Relaxed structures from a DFT study of interstitial Co in GaAlSb2 (P-4m2)

They can include metastable forms and reference structures, such as a clean host or a free molecule. Learned potentials proposed many of the starting structures, and made any amorphous part.

A periodic cell (Al12CoGa12Sb24, atomic moments summing to 1.1 μB), relaxed in r2SCAN+rVV10 with forces of up to 0.12 eV/Å left:
49
Lattice="-4.3383 -8.6766 -6.1288 4.3383 -8.6766 6.1288 -8.6766 4.3383 6.1288" pbc="T T T"
Ga -4.348 -8.668 -6.058
Co -5.315 -8.688 -3.749
Al -6.504 -6.552 -3.101
Sb -2.17 -13.019 -1.52
Sb -2.133 -8.682 -1.494
Sb -6.506 -4.388 -1.54
Sb -2.162 -4.33 -1.52
Sb -6.444 -8.697 -1.444
Ga -4.34 -12.995 0.009
Ga -4.346 -4.355 -0.008
Ga -8.653 -4.345 0.011
Ga -4.277 -8.676 0.073
Sb 0.061 -15.071 1.545
Sb 0.023 -10.846 1.549
Sb -8.625 -6.515 1.526
Sb -4.287 -6.488 1.547
Sb 0.038 -6.513 1.542
Sb -8.658 -2.177 1.532
Sb -4.35 -2.176 1.489
Sb -4.319 -10.861 1.567
Sb 0.084 -2.264 1.567
Al -2.183 -2.146 3.011
Al -6.496 -10.857 3.101
Al -2.15 -10.873 3.094
Al -10.769 -6.507 3.101
Al -6.46 -6.507 3.078
Al -2.131 -6.485 3.092
Al -10.802 -2.175 3.104
Al -6.487 -2.186 3.062
Sb -6.473 -8.675 4.613
Sb -2.165 -8.678 4.592
Sb 2.183 -8.674 4.624
Sb -6.477 -4.34 4.616
Sb -2.146 -4.302 4.591
Sb -6.499 -0.004 4.578
Sb -6.517 -13.02 4.655
Ga -0.009 -8.664 6.129
Ga -8.675 -8.618 6.083
Ga -4.303 -4.343 6.131
Ga -8.67 -0.044 6.107
Ga -4.363 -0.008 6.132
Ga -4.311 -8.678 6.152
Ga -8.635 -4.345 6.157
Sb -0.009 -6.493 7.642
Sb -4.323 -6.505 7.657
Sb -4.307 -2.174 7.654
Al -6.483 -6.5 9.208
Al -2.164 -6.487 9.207
Al -6.47 -2.17 9.206

A periodic cell (Al12CoGa12Sb24, charge +2, atomic moments summing to 2.4 μB), relaxed in r2SCAN+rVV10 with forces of up to 0.13 eV/Å left:
49
Lattice="-4.3383 -8.6766 -6.1288 4.3383 -8.6766 6.1288 -8.6766 4.3383 6.1288" pbc="T T T"
Al -2.177 -10.791 -3.019
Al -6.528 -6.483 -3.047
Al -2.175 -6.478 -3.035
Sb -2.159 -12.993 -1.512
Sb -6.491 -8.645 -1.504
Sb -2.173 -8.639 -1.476
Sb -6.503 -4.321 -1.509
Sb -2.189 -4.316 -1.511
Ga -0.041 -17.285 0.032
Ga -4.334 -12.986 0.005
Ga -0.004 -12.969 0.029
Ga -4.348 -8.652 0.039
Ga -0.002 -8.662 0.044
Ga -8.635 -4.277 0.027
Ga -4.34 -4.321 0.026
Co -10.84 -5.406 0.75
Sb -4.329 -10.833 1.544
Sb -8.621 -6.561 1.529
Sb -0.058 -2.219 1.517
Sb -4.326 -2.148 1.526
Sb -0.006 -15.144 1.564
Sb 0.003 -10.825 1.568
Sb -4.351 -6.486 1.552
Sb -0.006 -6.494 1.554
Sb -8.682 -2.141 1.557
Al -6.509 -10.74 3.047
Al -2.172 -10.814 3.088
Al -6.477 -6.454 3.141
Al -2.178 -6.487 3.079
Al -6.491 -2.162 3.061
Al -2.204 -2.129 3.119
Sb -6.507 -12.998 4.527
Sb -2.157 -8.653 4.623
Sb 2.18 -8.658 4.601
Sb -6.521 -4.29 4.649
Sb -2.155 -4.324 4.615
Sb -6.507 0.003 4.596
Sb -6.511 -8.644 4.652
Ga -4.32 -8.658 6.133
Ga 0.017 -8.661 6.131
Ga -4.324 -4.338 6.124
Ga -8.682 -0.042 6.094
Ga -4.341 -0.038 6.097
Sb -4.338 -6.498 7.649
Sb 0.018 -6.493 7.642
Sb -4.341 -2.18 7.657
Al -6.487 -6.495 9.2
Al -2.163 -6.531 9.151
Al -6.501 -2.135 9.193

A periodic cell (Al24CoGa24Sb48, atomic moments summing to 1.2 μB), relaxed in r2SCAN+rVV10 with forces of up to 0.13 eV/Å left:
97
Lattice="8.6766 0 -12.2576 4.3383 13.0149 -6.1288 8.6766 4.3383 12.2576" pbc="T T T"
Sb 10.854 8.69 -13.8
Sb 10.847 13.046 -13.765
Sb 15.185 13.015 -13.784
Ga 13.024 8.677 -12.276
Ga 13.023 13.013 -12.254
Sb 8.684 10.833 -10.761
Sb 8.679 2.185 -10.739
Sb 8.678 6.52 -10.743
Sb 13.021 6.514 -10.743
Sb 13.007 10.847 -10.739
Sb 17.352 15.197 -10.73
Al 10.847 2.172 -9.195
Al 10.851 6.492 -9.21
Al 10.835 10.829 -9.201
Al 15.179 10.844 -9.205
Sb 6.499 13.032 -7.8
Sb 6.512 4.343 -7.667
Sb 6.498 8.679 -7.657
Sb 10.856 8.658 -7.669
Sb 15.177 8.68 -7.661
Sb 15.171 13.013 -7.656
Sb 10.841 4.337 -7.649
Sb 10.802 12.993 -7.645
Ga 8.685 8.623 -6.158
Ga 8.671 4.316 -6.128
Ga 13.018 4.338 -6.137
Ga 13.016 8.668 -6.128
Ga 8.646 13.016 -6.136
Ga 12.99 13.004 -6.144
Ga 17.342 13.01 -6.134
Co 6.509 11.992 -5.375
Sb 4.333 2.18 -4.617
Sb 8.668 2.159 -4.591
Sb 4.335 6.486 -4.621
Sb 8.677 6.485 -4.611
Sb 13.027 6.503 -4.6
Sb 4.286 10.774 -4.607
Sb 8.718 10.76 -4.598
Sb 13.012 10.847 -4.611
Sb 17.35 10.843 -4.617
Sb 13.011 15.181 -4.622
Sb 17.355 15.187 -4.61
Al 6.488 2.154 -3.059
Al 10.844 2.168 -3.063
Al 6.503 6.505 -3.079
Al 10.85 6.508 -3.074
Al 15.201 6.49 -3.062
Al 15.185 10.832 -3.077
Al 6.504 10.857 -3.101
Al 15.178 15.174 -3.079
Al 10.865 10.876 -3.043
Al 19.5 15.225 -3.038
Sb 6.499 8.692 -1.56
Sb 6.513 4.338 -1.534
Sb 10.853 4.345 -1.529
Sb 15.214 4.32 -1.514
Sb 2.172 4.373 -1.512
Sb 10.842 8.685 -1.535
Sb 15.186 8.668 -1.529
Sb 10.831 13.041 -1.523
Sb 15.179 13.006 -1.541
Ga 0.024 0.007 -0.014
Ga 4.353 4.348 -0.009
Ga 8.681 4.336 -0.01
Ga 13.029 4.333 -0.011
Ga 8.659 8.672 -0.031
Ga 13.014 8.67 -0.013
Ga 17.349 8.685 -0.003
Ga 8.669 13.019 0.006
Ga 13.012 13.005 -0.021
Ga 17.359 13.008 -0.031
Sb 4.337 2.189 1.516
Sb 8.67 6.512 1.51
Sb 13.016 6.507 1.514
Sb 8.666 10.839 1.505
Sb 13.012 10.845 1.511
Sb 13.005 15.173 1.499
Al 10.841 6.501 3.044
Al 15.183 6.514 3.05
Al 10.835 10.83 3.038
Al 15.184 10.847 3.049
Al 15.182 15.149 3.01
Al 6.508 2.182 3.05
Al 6.508 6.507 3.056
Al 10.852 15.172 3.058
Sb 6.513 4.346 4.603
Sb 10.844 4.335 4.587
Sb 10.842 8.67 4.585
Sb 10.819 12.995 4.581
Ga 8.685 4.337 6.12
Ga 13.002 4.338 6.125
Ga 8.674 8.676 6.105
Ga 13.015 8.668 6.101
Ga 12.988 12.969 6.097
Sb 8.68 6.519 7.638
Al 10.845 6.584 9.173
Al 10.845 10.857 9.173

A periodic cell (Al24CoGa24Sb48, charge +1, atomic moments summing to 1.9 μB), relaxed in r2SCAN+rVV10 with forces of up to 0.15 eV/Å left:
97
Lattice="8.6766 0 -12.2576 4.3383 13.0149 -6.1288 8.6766 4.3383 12.2576" pbc="T T T"
Al 10.845 6.509 -15.322
Al 10.853 10.852 -15.32
Sb 10.847 8.679 -13.786
Sb 10.845 13.016 -13.777
Sb 15.179 13.013 -13.783
Ga 8.681 8.673 -12.263
Ga 13.016 8.676 -12.26
Ga 8.679 13.01 -12.252
Ga 13.016 13.012 -12.252
Ga 8.687 0.01 -12.243
Ga 8.684 4.326 -12.248
Sb 8.69 2.171 -10.725
Sb 8.677 6.504 -10.74
Sb 13.012 6.506 -10.742
Sb 8.672 10.837 -10.735
Sb 13.014 10.841 -10.735
Sb 17.351 15.161 -10.744
Al 6.527 2.167 -9.188
Al 10.863 2.169 -9.186
Al 6.515 6.502 -9.193
Al 10.848 6.504 -9.198
Al 10.845 10.843 -9.195
Al 15.18 10.844 -9.195
Al 15.193 15.177 -9.206
Sb 6.506 4.336 -7.653
Sb 6.506 8.673 -7.657
Sb 10.848 8.672 -7.654
Sb 6.505 13.011 -7.652
Sb 10.84 13.013 -7.657
Sb 15.185 13.017 -7.657
Sb 10.852 4.34 -7.649
Sb 15.18 8.677 -7.648
Ga 4.339 4.335 -6.127
Ga 8.68 4.327 -6.134
Ga 13.015 4.311 -6.121
Ga 4.34 8.672 -6.133
Ga 8.678 8.679 -6.138
Ga 13.013 8.697 -6.124
Ga 8.676 13.01 -6.126
Ga 13.011 13.026 -6.145
Ga 17.352 13.008 -6.138
Sb 4.339 2.166 -4.608
Sb 8.676 2.169 -4.602
Sb 4.335 6.506 -4.609
Sb 8.657 6.505 -4.621
Sb 13.013 6.504 -4.596
Sb 4.337 10.842 -4.612
Sb 8.676 10.839 -4.606
Sb 17.353 10.844 -4.605
Sb 13.013 10.861 -4.615
Sb 13.016 15.184 -4.61
Sb 17.353 15.17 -4.602
Al 2.176 2.166 -3.06
Al 6.506 2.168 -3.064
Al 6.5 6.508 -3.061
Al 10.816 6.507 -3.083
Al 15.22 6.503 -3.094
Al 6.506 10.848 -3.068
Al 15.173 10.849 -3.08
Al 10.853 10.85 -3.078
Al 15.178 15.184 -3.066
Co 13.064 6.477 -1.62
Sb 2.166 4.337 -1.526
Sb 6.511 4.338 -1.526
Sb 10.843 4.343 -1.527
Sb 15.185 4.341 -1.53
Sb 6.509 8.678 -1.527
Sb 10.845 8.671 -1.525
Sb 15.179 8.667 -1.529
Sb 10.847 13.011 -1.528
Sb 15.188 13.011 -1.529
Ga 4.339 4.336 -0.002
Ga 8.664 4.35 0.017
Ga 13.013 4.321 0.018
Ga 8.664 8.663 0.012
Ga 13.012 8.689 0.022
Ga 8.673 12.996 -0.015
Ga 13.017 13.017 -0.012
Sb 4.342 2.168 1.517
Sb 8.662 6.508 1.536
Sb 13.013 6.505 1.538
Sb 8.676 10.839 1.52
Sb 13.016 10.857 1.527
Sb 13.012 15.18 1.52
Al 10.835 15.174 3.049
Al 6.506 2.169 3.061
Al 6.488 6.507 3.073
Al 10.824 6.504 3.071
Al 10.84 10.843 3.062
Al 15.18 15.181 3.063
Sb 6.504 4.337 4.609
Sb 10.851 4.333 4.606
Sb 10.851 8.677 4.602
Sb 10.846 13.014 4.602
Ga 8.677 4.328 6.121
Ga 8.679 8.685 6.119
Sb 8.699 6.507 7.631

A periodic cell (Al24CoGa24Sb48, atomic moments summing to 1.1 μB), relaxed in r2SCAN+rVV10:
97
Lattice="8.6766 0 -12.2576 4.3383 13.0149 -6.1288 8.6766 4.3383 12.2576" pbc="T T T"
Sb 10.854 8.689 -13.803
Sb 10.85 13.049 -13.771
Sb 15.182 13.013 -13.787
Ga 13.023 8.678 -12.275
Ga 13.023 13.012 -12.253
Sb 8.678 10.828 -10.76
Sb 8.68 2.177 -10.742
Sb 8.676 6.517 -10.742
Sb 13.018 6.513 -10.744
Sb 13.008 10.841 -10.739
Sb 17.352 15.189 -10.731
Al 10.847 2.17 -9.196
Al 10.85 6.494 -9.206
Al 10.833 10.832 -9.201
Al 15.18 10.852 -9.204
Sb 6.502 13.037 -7.794
Sb 6.513 4.348 -7.665
Sb 10.847 4.333 -7.654
Sb 6.501 8.682 -7.658
Sb 10.853 8.659 -7.668
Sb 15.177 8.685 -7.663
Sb 15.171 13.018 -7.657
Sb 10.806 12.993 -7.645
Ga 8.683 8.623 -6.155
Ga 8.676 4.316 -6.13
Ga 13.019 4.337 -6.134
Ga 13.015 8.666 -6.128
Ga 8.644 13.015 -6.134
Ga 12.992 13.005 -6.141
Ga 17.343 13.009 -6.134
Co 6.51 11.996 -5.374
Sb 4.334 2.169 -4.622
Sb 8.666 2.157 -4.595
Sb 4.336 6.48 -4.624
Sb 8.678 6.478 -4.612
Sb 13.025 6.499 -4.601
Sb 4.293 10.772 -4.606
Sb 8.713 10.759 -4.602
Sb 13.008 10.841 -4.613
Sb 17.351 10.839 -4.617
Sb 13.008 15.179 -4.621
Sb 17.351 15.181 -4.612
Al 6.489 2.155 -3.06
Al 10.842 2.175 -3.064
Al 6.503 6.506 -3.08
Al 10.849 6.513 -3.072
Al 15.2 6.495 -3.062
Al 15.182 10.839 -3.077
Al 6.504 10.858 -3.099
Al 15.177 15.176 -3.079
Al 10.859 10.878 -3.046
Al 19.501 15.227 -3.043
Sb 6.499 8.689 -1.561
Sb 6.513 4.337 -1.537
Sb 10.855 4.346 -1.527
Sb 15.214 4.32 -1.517
Sb 2.171 4.374 -1.509
Sb 10.846 8.687 -1.535
Sb 15.188 8.672 -1.533
Sb 10.829 13.04 -1.523
Sb 15.182 13.008 -1.538
Ga 0.027 0.005 -0.012
Ga 4.354 4.348 -0.006
Ga 8.682 4.337 -0.009
Ga 13.03 4.333 -0.009
Ga 8.661 8.671 -0.032
Ga 13.018 8.67 -0.012
Ga 17.347 8.685 0.002
Ga 8.665 13.018 0.006
Ga 13.01 13.005 -0.021
Ga 17.361 13.008 -0.028
Ga 17.343 17.348 -0.006
Sb 4.336 2.181 1.514
Sb 8.671 6.51 1.508
Sb 13.015 6.503 1.513
Sb 8.667 10.834 1.503
Sb 13.01 10.841 1.509
Sb 13.007 15.171 1.494
Al 10.841 6.503 3.047
Al 10.834 10.834 3.04
Al 15.18 15.158 3.016
Al 6.505 2.185 3.052
Al 6.507 6.515 3.056
Al 15.185 6.522 3.05
Al 15.181 10.853 3.051
Al 10.854 15.174 3.057
Sb 6.511 4.348 4.599
Sb 10.843 4.333 4.588
Sb 10.844 8.67 4.586
Sb 10.825 12.998 4.584
Ga 8.683 4.339 6.12
Ga 8.674 8.678 6.106
Ga 13.016 8.664 6.103
Ga 12.993 12.971 6.101
Sb 8.678 6.516 7.636
Al 10.845 6.588 9.173
Al 10.846 10.858 9.175

A periodic cell (Al12CoGa12Sb24, atomic moments summing to 1.1 μB), relaxed in r2SCAN+rVV10 with forces of up to 0.18 eV/Å left:
49
Lattice="-4.3383 -8.6766 -6.1288 4.3383 -8.6766 6.1288 -8.6766 4.3383 6.1288" pbc="T T T"
Al -6.532 -6.543 -3.078
Al -2.2 -6.505 -3.089
Sb -6.558 -8.741 -1.582
Sb -6.547 -4.344 -1.582
Sb -2.166 -13.029 -1.525
Sb -2.201 -8.67 -1.548
Sb -2.199 -4.338 -1.538
Ga -4.397 -8.709 -0.051
Ga -4.307 -13.023 0.038
Ga -8.692 -4.348 -0.023
Ga -4.392 -4.338 -0.041
Ga -0.061 -4.35 0.043
Sb -4.411 -6.527 1.442
Sb -0.028 -15.202 1.503
Sb -0.009 -10.855 1.511
Sb -4.328 -10.835 1.515
Sb 0.049 -6.605 1.546
Sb -8.702 -6.522 1.49
Sb -8.716 -2.177 1.491
Sb -4.419 -2.159 1.463
Sb 0.022 -2.101 1.555
Co -1.094 -4.364 2.322
Al -2.232 -6.474 2.936
Al -6.502 -10.855 3.046
Al -6.538 -6.535 3.026
Al -6.562 -2.152 3.045
Al -2.237 -2.214 2.963
Al -2.174 -10.816 3.058
Al -10.824 -6.517 3.083
Sb -2.204 -8.617 4.542
Sb -6.535 -4.35 4.535
Sb -6.52 -13.028 4.576
Sb -6.52 -8.688 4.582
Sb 2.134 -8.695 4.59
Sb -2.124 -4.348 4.635
Sb -6.57 -0.01 4.632
Ga -8.677 -8.688 6.125
Ga -4.345 -8.687 6.097
Ga -0.06 -8.661 6.087
Ga -8.702 -4.379 6.072
Ga -4.386 -4.357 6.079
Ga -4.36 -0.021 6.11
Sb -4.352 -6.517 7.617
Sb -4.323 -2.194 7.621
Sb -0.027 -6.537 7.655
Al -6.515 -6.51 9.168
Al -2.203 -6.53 9.191
Al -6.46 -2.183 9.204
Ga -4.368 -4.334 12.202

A periodic cell (Al12CoGa12Sb24, atomic moments summing to 1.1 μB), relaxed in r2SCAN+rVV10 with forces of up to 0.40 eV/Å left:
49
Lattice="-4.3383 -8.6766 -6.1288 4.3383 -8.6766 6.1288 -8.6766 4.3383 6.1288" pbc="T T T"
Al -6.47 -6.55 -3.075
Sb -6.472 -4.35 -1.553
Sb -2.139 -13.006 -1.538
Sb -6.386 -8.719 -1.522
Sb -2.145 -8.659 -1.539
Sb -2.147 -4.337 -1.548
Ga -8.669 -4.346 -0.059
Ga -4.301 -12.934 -0.003
Ga -4.314 -4.308 -0.017
Ga -0.025 -4.316 0.047
Ga -4.265 -8.611 0.054
Sb 0.007 -15.189 1.501
Sb -4.306 -10.801 1.536
Sb 0.034 -10.846 1.502
Sb -8.659 -6.492 1.5
Sb 0.021 -6.512 1.516
Sb -4.304 -6.448 1.541
Sb -8.669 -2.192 1.472
Sb -4.31 -2.137 1.514
Sb 0.031 -2.139 1.516
Al -6.506 -10.826 3.037
Al -10.827 -2.167 3.037
Al -6.51 -2.182 3.021
Al -2.125 -10.858 3.057
Al -10.813 -6.496 3.059
Al -6.495 -6.486 3.056
Al -2.132 -6.516 3.079
Al -2.133 -2.182 3.055
Co -4.319 1.047 3.831
Sb -6.504 -13.012 4.546
Sb -6.613 -0.024 4.544
Sb -6.491 -8.664 4.573
Sb -2.152 -8.695 4.587
Sb 2.2 -8.675 4.564
Sb -6.484 -4.321 4.586
Sb -2.132 -4.346 4.6
Ga -8.652 -13.004 6.098
Ga -8.648 -8.681 6.119
Ga -4.328 -8.683 6.105
Ga 0.03 -8.675 6.087
Ga -8.652 -4.333 6.116
Ga -4.316 -4.344 6.109
Ga -4.346 0.01 6.12
Sb -4.306 -6.514 7.617
Sb 0.033 -6.492 7.565
Sb -4.33 -2.158 7.6
Al -6.47 -6.509 9.168
Al -2.151 -6.516 9.151
Al -6.48 -2.156 9.176

A periodic cell (Al12CoGa12Sb24, charge +1, net moment 2 μB), relaxed in HSE06 with forces of up to 0.14 eV/Å left:
49
Lattice="-4.3383 -8.6766 -6.1288 4.3383 -8.6766 6.1288 -8.6766 4.3383 6.1288" pbc="T T T"
Al -6.527 -6.5 -3.106
Sb -2.165 -13.011 -1.581
Sb -6.506 -8.662 -1.572
Sb -2.17 -8.668 -1.578
Sb -6.51 -4.334 -1.58
Sb -2.175 -4.328 -1.577
Ga -4.338 -8.651 -0.051
Ga -8.676 -8.645 -0.042
Ga -8.669 -4.31 -0.041
Ga -4.345 -4.329 -0.044
Sb -4.3 -10.838 1.449
Sb 0.004 -15.179 1.494
Sb 0.01 -10.816 1.484
Sb -8.674 -6.486 1.47
Sb -4.344 -6.495 1.48
Sb -0.025 -6.5 1.467
Sb -8.661 -2.164 1.489
Sb -4.327 -2.161 1.473
Sb 0.004 -2.182 1.495
Al -6.459 -10.843 2.976
Al -2.159 -10.843 3.025
Al -10.824 -6.487 3.014
Al -6.516 -6.493 3.01
Al -2.181 -6.493 3.024
Al -10.821 -2.159 3.024
Al -6.485 -2.163 3.023
Al -2.174 -2.149 3.025
Sb -6.51 -13.002 4.545
Co -8.619 -10.873 4.452
Sb -6.51 -8.684 4.542
Sb -2.16 -8.668 4.541
Sb 2.166 -8.657 4.548
Sb -2.168 -4.323 4.548
Sb -6.494 -4.332 4.554
Sb -6.506 0.003 4.556
Ga -4.325 -8.701 6.082
Ga -0.013 -8.655 6.102
Ga -8.676 -8.648 6.111
Ga -4.331 -4.358 6.089
Ga -8.671 -4.325 6.068
Ga -0.01 -4.347 6.086
Ga -8.68 0.006 6.072
Ga -8.68 4.318 6.116
Sb -4.335 -6.525 7.594
Sb -0.012 -6.494 7.617
Sb -4.338 -2.163 7.607
Al -6.486 -6.505 9.142
Al -2.188 -6.513 9.145
Al -6.542 -2.156 9.12

A periodic cell (Al12CoGa12Sb24, net moment 1 μB), relaxed in HSE06:
49
Lattice="-4.3383 -8.6766 -6.1288 4.3383 -8.6766 6.1288 -8.6766 4.3383 6.1288" pbc="T T T"
Al -6.514 -6.479 -3.052
Al -2.18 -6.486 -3.05
Sb -2.175 -12.978 -1.535
Sb -2.173 -8.658 -1.517
Sb -6.497 -8.637 -1.511
Sb -6.535 -4.328 -1.498
Sb -2.186 -4.326 -1.515
Ga -4.334 -12.996 0.011
Ga -0.019 -12.981 0.012
Ga -4.331 -8.656 0.026
Ga -0.014 -8.661 0.032
Ga -0.008 -4.359 0.002
Ga -12.991 -4.315 0.015
Ga -8.7 -4.324 0.024
Ga -4.352 -4.326 0.026
Co -10.839 -5.341 0.796
Sb -0.008 -15.152 1.534
Sb -4.327 -10.824 1.54
Sb -4.333 -2.153 1.542
Sb -0.043 -2.215 1.545
Sb -8.682 -2.143 1.542
Sb -0.005 -10.829 1.554
Sb -8.629 -6.562 1.565
Sb -4.333 -6.489 1.553
Sb 0.012 -6.503 1.553
Al -6.499 -10.757 3.065
Al -2.174 -10.828 3.098
Al 2.179 -10.839 3.077
Al -10.847 -6.472 3.054
Al -2.16 -6.482 3.085
Al 2.185 -6.49 3.09
Al -6.481 -6.443 3.118
Al -6.509 -2.136 3.075
Al -2.182 -2.122 3.109
Sb -6.508 -12.973 4.5
Sb -2.157 -8.653 4.614
Sb 2.2 -8.673 4.614
Sb -6.512 -8.628 4.625
Sb -6.514 -4.284 4.635
Sb -2.167 -4.313 4.612
Sb -6.507 0.03 4.609
Ga -4.333 -8.666 6.135
Ga 0.023 -8.67 6.134
Ga -4.331 -4.333 6.149
Ga -4.335 -0.017 6.133
Sb 0.01 -6.502 7.65
Sb -4.337 -6.509 7.656
Sb -4.332 -2.169 7.666
Al -2.162 -6.502 9.172

A periodic cell (Al12CoGa12Sb24, charge -1), relaxed in HSE06:
49
Lattice="-4.3383 -8.6766 -6.1288 4.3383 -8.6766 6.1288 -8.6766 4.3383 6.1288" pbc="T T T"
Al -6.507 -6.524 -3.088
Al -2.192 -6.518 -3.09
Sb -6.497 -4.346 -1.551
Sb -2.205 -4.341 -1.565
Sb -2.158 -13.012 -1.511
Sb -6.479 -8.682 -1.532
Sb -2.131 -8.661 -1.517
Ga -0.06 -0.099 -0.065
Ga 0.002 -13.048 0.02
Ga -8.614 -8.682 0.037
Ga -4.313 -8.682 -0.001
Ga -8.632 -4.329 0.02
Ga -4.346 -4.333 -0.013
Sb -0.004 -15.271 1.47
Sb -4.354 -10.851 1.536
Sb 0.002 -10.846 1.513
Sb -8.655 -6.502 1.537
Sb -4.327 -6.503 1.512
Sb 0.02 -6.43 1.467
Sb -4.365 -2.162 1.519
Sb -8.676 -2.141 1.523
Sb 0.04 -2.17 1.622
Al -2.143 -6.482 3.034
Al -2.182 -2.16 3.038
Al -6.535 -10.899 3.08
Al -2.168 -10.845 3.054
Al -10.802 -6.499 3.104
Al -6.491 -6.506 3.068
Al 2.152 -6.477 3.053
Al -6.534 -2.117 3.079
Sb -6.443 -13.025 4.636
Sb -6.535 -8.697 4.572
Sb -2.193 -8.661 4.568
Sb 2.085 -8.648 4.571
Sb -6.506 -4.319 4.576
Sb -2.173 -4.323 4.581
Sb -6.405 0.018 4.62
Co -7.709 2.163 5.278
Ga -4.37 -8.668 6.091
Ga -0.052 -8.649 6.141
Ga -8.648 -4.311 6.143
Ga -4.344 -4.34 6.106
Ga -0.007 -4.348 6.14
Ga -8.69 0.084 6.068
Sb -4.36 -6.506 7.619
Sb -0.06 -6.499 7.691
Sb -4.339 -2.192 7.664
Al -6.502 -6.492 9.198
Al -2.25 -6.5 9.236

A periodic cell (Al12CoGa12Sb24, charge +3, net moment 4 μB), relaxed in HSE06 with forces of up to 0.11 eV/Å left:
49
Lattice="-4.3383 -8.6766 -6.1288 4.3383 -8.6766 6.1288 -8.6766 4.3383 6.1288" pbc="T T T"
Co -4.394 -8.671 -3.135
Al -6.521 -6.489 -3.052
Sb -2.205 -13.027 -1.542
Sb -6.536 -8.671 -1.462
Sb -2.139 -8.687 -1.496
Sb -6.487 -4.33 -1.513
Sb -2.214 -4.334 -1.543
Ga -4.338 -13.02 0.013
Ga -8.663 -4.333 -0.018
Ga -4.34 -4.33 0.02
Ga -4.341 -8.686 0.064
Sb 0.006 -15.126 1.48
Sb -8.657 -6.481 1.534
Sb -4.331 -6.497 1.541
Sb -8.666 -2.182 1.524
Sb -0.002 -2.227 1.477
Sb -4.33 -2.148 1.531
Sb -4.328 -10.868 1.552
Sb -0.002 -10.839 1.562
Sb -0.004 -6.525 1.556
Al -10.836 -6.528 3.045
Al -10.828 -2.165 3.047
Al -6.505 -10.847 3.063
Al -2.17 -10.834 3.08
Al -6.498 -6.529 3.069
Al -2.174 -6.518 3.075
Al -6.503 -2.177 3.052
Al -2.19 -2.18 3.081
Sb -6.487 -13.011 4.609
Sb -6.481 -8.694 4.611
Sb -2.17 -8.675 4.622
Sb 2.157 -8.677 4.601
Sb -6.483 -4.344 4.581
Sb -2.149 -4.347 4.613
Sb -6.52 0.015 4.565
Ga -8.69 -8.547 6.028
Ga -8.704 -0.132 6.034
Ga -4.327 -8.68 6.143
Ga -0.002 -8.67 6.118
Ga -4.328 -4.353 6.108
Ga -8.579 -4.346 6.161
Ga -4.47 -0.001 6.201
Sb -4.323 -6.506 7.649
Sb 0.012 -6.516 7.662
Sb -4.318 -2.197 7.651
Al -6.478 -6.498 9.177
Al -2.165 -6.481 9.175
Al -6.486 -2.178 9.174
Ga -4.336 -4.337 12.202

A periodic cell (Al12CoGa12Sb24, charge -3), relaxed in HSE06 with forces of up to 0.12 eV/Å left:
49
Lattice="-4.3383 -8.6766 -6.1288 4.3383 -8.6766 6.1288 -8.6766 4.3383 6.1288" pbc="T T T"
Al -2.183 -10.653 -3.079
Al -6.541 -6.393 -2.978
Sb -2.24 -4.638 -1.756
Sb -2.174 -12.917 -1.586
Sb -6.445 -8.641 -1.54
Sb -2.184 -8.633 -1.357
Sb -6.618 -4.29 -1.362
Ga -0.173 -4.379 -0.122
Ga -4.258 -4.268 -0.079
Ga -4.311 -12.981 0.007
Ga -0.048 -12.9 0.012
Ga -4.345 -8.62 0.12
Ga 0 -8.63 0.112
Ga -12.864 -4.188 0.203
Ga -8.821 -4.138 0.241
Co -10.827 -5.193 0.921
Sb 0.039 -2.286 1.438
Sb -8.698 -6.587 1.488
Sb -0.047 -14.964 1.635
Sb -4.362 -10.83 1.593
Sb 0.029 -10.801 1.605
Sb -4.375 -6.395 1.568
Sb 0.027 -6.438 1.552
Sb -4.304 -2.155 1.556
Sb -8.664 -1.894 1.651
Al -10.854 -3.364 2.247
Al -2.062 -2.108 3.018
Al -6.533 -10.857 3.139
Al -2.172 -10.859 3.132
Al -2.163 -6.461 3.068
Al 2.181 -6.501 3.134
Al -6.58 -6.437 3.072
Al -6.472 -2.066 3.105
Al 2.175 -10.93 3.218
Sb -6.476 -13.07 4.529
Sb -6.532 -8.628 4.608
Sb -2.113 -8.634 4.61
Sb -6.544 -4.273 4.62
Sb -2.162 -4.278 4.601
Sb 2.317 -8.684 4.655
Sb -6.521 0.066 4.656
Ga 0.106 -8.672 6.127
Ga -4.322 -8.575 6.104
Ga -4.347 -4.315 6.141
Ga -4.295 -0.039 6.116
Sb -4.394 -6.468 7.665
Sb 0.017 -6.496 7.651
Sb -4.34 -2.178 7.674
Al -2.179 -6.514 9.136

A periodic cell (Al12CoGa12Sb24, charge -2, net moment 1 μB), relaxed in HSE06 with forces of up to 0.15 eV/Å left:
49
Lattice="-4.3383 -8.6766 -6.1288 4.3383 -8.6766 6.1288 -8.6766 4.3383 6.1288" pbc="T T T"
Ga -4.267 -8.571 -5.999
Al -2.184 -10.714 -3.057
Al -6.514 -6.419 -3.008
Sb -2.222 -4.608 -1.719
Sb -2.176 -12.96 -1.567
Sb -6.475 -8.622 -1.506
Sb -2.19 -8.655 -1.387
Sb -6.554 -4.297 -1.431
Ga -4.249 -4.264 -0.062
Ga -0.165 -4.343 -0.087
Ga -4.315 -12.975 0.015
Ga -0.043 -12.924 0.012
Ga -8.661 -8.676 0.007
Ga -4.344 -8.615 0.102
Ga -0.012 -8.633 0.091
Ga -8.737 -4.204 0.148
Co -10.838 -5.319 0.824
Sb 0.019 -6.44 1.547
Sb -0.034 -2.26 1.517
Sb -0.031 -15.029 1.591
Sb -4.343 -10.813 1.576
Sb 0.024 -10.804 1.586
Sb -8.637 -6.559 1.556
Sb -4.344 -6.404 1.563
Sb -4.32 -2.136 1.551
Sb -8.66 -1.983 1.613
Al -10.849 -3.397 2.225
Al -6.514 -10.759 3.097
Al -2.163 -10.836 3.118
Al -2.153 -6.459 3.079
Al 2.17 -6.515 3.124
Al -6.5 -6.414 3.115
Al -6.484 -2.071 3.102
Al -2.145 -2.102 3.089
Al 2.163 -10.938 3.2
Sb -6.481 -12.963 4.516
Sb 2.25 -8.703 4.633
Sb -6.51 -8.599 4.637
Sb -2.128 -8.629 4.616
Sb -6.531 -4.251 4.643
Sb -2.168 -4.288 4.626
Sb -6.533 0.083 4.655
Ga -4.31 -8.588 6.139
Ga 0.068 -8.647 6.14
Ga -4.342 -4.308 6.164
Sb -4.378 -6.463 7.692
Sb 0.016 -6.476 7.668
Sb -4.342 -2.147 7.682
Al -2.17 -6.473 9.172
